Relaxed structures from a DFT study of the reaction Ti-O + H2S → Ti-SH + H-O of one molecule with one Ti-O bond in amorphous TiO2

They can include metastable forms, forms that only their symmetry keeps from distorting, and reference structures, such as a clean host or a free molecule. Many lattices were held, and may come from another functional. Learned potentials proposed many of the starting structures, and made any amorphous part.

A cell of the film after the reaction (2 H, 72 O, 1 S and 36 Ti atoms), relaxed in r2SCAN+rVV10:
111
Lattice="10.7919 -0.0655 -0.2693 -0.0672 10.9667 -0.2822 -0.2748 -0.2858 10.7165" pbc="T T T"
O 10.575 3.924 -0.264
O 9.59 9.496 -0.317
O 10.531 1.41 -0.198
Ti 3.391 6.854 -0.216
O 6.976 10.34 -0.147
O 8.214 5.279 0.036
Ti 3.111 10.121 0.034
O 2.527 2.618 0.145
Ti 7.153 3.397 0.143
O 1.37 6.542 0.122
O 1.46 10.692 0.096
Ti 6.578 6.534 0.171
Ti 4.036 3.584 0.422
O 5.845 4.827 0.45
Ti 10.546 10.745 0.54
O 5.135 7.644 0.75
O 4.213 0.603 0.81
Ti 0.864 2.847 0.824
O 6.703 1.649 0.905
O 10.273 6.085 1.399
O 3.263 6.539 1.648
O 9.088 0.643 1.709
O 3.152 9.314 1.699
O 8.064 3.486 1.778
O 7.516 6.962 1.768
Ti 8.707 5.334 1.934
Ti 7.33 -0.077 2.012
O 1.683 4.312 1.984
Ti 1.507 6.249 2.032
O 4.441 3.528 2.228
O 5.821 9.832 2.352
Ti 4.8 8.394 2.46
O 0.367 10.162 2.504
O 0.336 2.286 2.574
O 8.285 9.579 2.849
Ti 9.064 2.197 2.919
O 1.327 7.802 3.028
O 9.83 4.067 3.121
O 7.272 1.3 3.263
Ti 2.142 9.587 3.337
Ti 7.786 7.748 3.623
Ti 1.014 3.792 3.659
Ti 9.963 9.916 3.713
O 8.288 5.864 3.821
O 5.702 7.372 3.782
O 9.717 8.005 3.895
Ti 4.404 3.772 3.974
O 0.951 5.644 3.964
O 3.605 8.589 4.043
O 9.943 0.867 4.139
O 2.799 0.258 4.195
O 3.734 5.529 4.264
O 2.589 3.086 4.478
O 4.848 2 4.665
O 8.508 2.726 4.752
O 6.042 4.216 4.82
Ti 0.65 7.347 4.76
O 0.937 9.401 4.881
Ti 6.709 1.768 5.004
Ti 9.327 4.711 4.96
Ti 4.149 7.018 5.079
O 7.483 8.423 5.286
Ti 3.01 1.469 5.45
O 0.135 3.557 5.502
Ti 10.293 1.857 5.71
O 10.167 6.31 5.681
O 9.631 10.219 5.735
O 7.019 0.189 5.796
O 2.266 7.244 5.781
O 1.234 1.107 6.26
O 8.346 4.541 6.426
Ti 7.898 9.796 6.392
Ti 6.522 4.547 6.577
O 4.929 5.918 6.636
O 6.505 2.589 6.74
O 4.1 0.82 6.84
O 4.284 8.244 6.945
Ti 0.694 10.349 6.918
O 9.522 2.094 7.303
O 3.568 3.275 7.325
O 7.16 6.277 7.447
Ti 9.932 7.058 7.4
O 2.511 9.894 7.369
O 0.549 8.303 7.481
Ti 4.508 10.176 7.53
Ti 2.404 7.956 7.606
O 8.765 8.457 7.63
O 6.335 9.19 7.692
H 10.067 4.132 7.802
Ti 5.12 2.283 7.921
Ti 5.739 7.366 7.972
Ti 3.884 4.892 8.132
O 2.63 6.235 8.151
H 7.843 6.203 8.171
O 5.678 4.147 8.316
S 0.421 4.884 8.262
O 8.247 -0.167 8.528
O 0.087 0.141 8.544
O 5.738 0.614 8.534
Ti 9.244 1.276 8.898
O 9.244 6.478 9.021
O 4.818 6.42 9.267
Ti 7.847 9.176 9.317
O 4.24 9.904 9.28
O 7.893 2.421 9.544
O 6.939 7.558 9.586
O 2.596 8.161 9.697
O 4.909 2.375 9.959
O 3.231 4.668 10.005
Ti 10.178 5.439 10.162
Ti 5.371 0.447 10.428
